DD-r²SCANH with spin-orbit coupling gives lithium strontium orthosilicate [P3_121] a calculated band gap of 8.43 eV.